Simulation summary

We ran MS2 on monoclinic BeCu$_{2}$GeS$_{4}$ (C2, no. 5) and found that its harmonic mean of the directional hole effective masses is 0.562 m_0.
When triclinic MgHg$_{2}$Se$_{2}$S (P1, no. 1) is calculated with DFT-LDA (remark: doubtful: the gap is so narrow that the bands may be inverted), the harmonic mean of the directional hole effective masses is 0.096 m_0.
When tetragonal Rb$_{2}$CdF$_{4}$ (I4/mmm, no. 139) is calculated with TASK, the harmonic mean of the directional hole effective masses is 1.058 m_0.
We ran GLLB-SC on orthorhombic Ca$_{2}$MgPAs (Cmc2$_{1}$, no. 36) and found that its harmonic mean of the directional hole effective masses is 1.140 m_0.